DFT results

Crystal, Symmetry, Method, Result
NiMo2O7, "Pnna, No. 52", r2SCAN+U+rVV10, density 5.34 g/cm³; decomposition energy (negative if stable) 52 meV per atom
BiRu2O5, "Pnma, No. 62", r2SCAN+rVV10, density 8.84 g/cm³; decomposition energy (negative if stable) 46 meV per atom; crystal binding energy relative to isolated atoms 4.96 eV/atom; DOS at the Fermi level 0.12 per eV per atom